Q: What does PBE+D3(BJ) give for Cs₂AuSbCl₆ in P4/mmm (remark: doubtful)?
A: The DOS(EF) is 0.185 states/eV per atom.

Task: estimate the PBEsol result for delta′-Ti₂N (+3% biaxial strain in the (001) plane).
Answer: DOS(EF) 0.505 states/eV per atom, E_strained − E_unstrained 30.18 meV/atom and average in-plane normal stress (+ tensile, − compressive) 12.12 GPa

Q: What does PBEsol give for a sheet of MnFeBr4 (on the lattice of MnFeCl4)?
A: The DOS(EF) is 0.786 states/eV per atom, the DOS spin polarization near EF is -99.76 % and the max. atomic spin moment ms is 4.274 μ_B.

Task: estimate the PBEsol result for VCo₂ in P-3m1.
Answer: DOS(EF) 1.354 states/eV per atom, mean carrier speed at the Fermi energy 2.671 10⁵ m/s, DOS spin polarization near EF -27.29 % and max. atomic spin moment ms 0.877 μ_B

Q: What does LDA (VWN) give for LiAg₃ in P6₃/mmc (+1% biaxial strain in the (0001) plane)?
A: The DOS(EF) is 0.317 states/eV per atom.

Task: estimate the PW91 result for Mn₃Co₃AsP₂ in P-62m (+2.25% shear strain between [1-100] and [11-20]).
Answer: DOS(EF) 0.540 states/eV per atom, DOS spin polarization near EF -33.23 % and max. atomic spin moment ms 2.847 μ_B

Task: estimate the PBE result for TiNbGe₂ in Amm2 (+0.75% biaxial strain in the (100) plane).
Answer: DOS(EF) 0.519 states/eV per atom, mean carrier speed at the Fermi energy 5.066 10⁵ m/s, E_strained − E_unstrained 1.058 meV/atom and average in-plane normal stress (+ tensile, − compressive) 1.477 GPa

Task: estimate the PBE result for PbSi₂ in C2/m.
Answer: DOS(EF) 0.068 states/eV per atom

Task: estimate the PBE result for WTiO4 in Cmmm (+1.5% uniaxial strain along [001]).
Answer: DOS(EF) 0.660 states/eV per atom, E_strained − E_unstrained 1.948 meV/atom and axial stress under uniaxial loading (tensile positive) 3.770 GPa

Q: What does PBE give for SiGe in P6₃/mmc (remark: doubtful)?
A: The DOS(EF) is 0.352 states/eV per atom.

Task: estimate the r²SCAN+D3(BJ) result for CaGa₅ in F-43m (at 1 GPa).
Answer: DOS(EF) 0.568 states/eV per atom

Q: What does rev-vdW-DF2 give for TaWAl in P-6m2?
A: The DOS(EF) is 0.622 states/eV per atom and the mean carrier speed at the Fermi energy is 4.818 10⁵ m/s.